Simulation summary

RbIBr (Cm, no. 8) | r2SCAN meta-GGA | energy of formation -1.39 eV/atom
ScCuHfSe4 (Imma) | MACE-MPA-0+D3(BJ) (machine-learned potential) | energy of formation -1.24 eV/atom
Hf3Ta2WN6 (P3m1) | DFT (PBEsol) | density of states within about 0.4 eV of the Fermi level 0.323 states/eV per atom
Mn2MoN (R3m) | HISS | net moment 1.39 μB/atom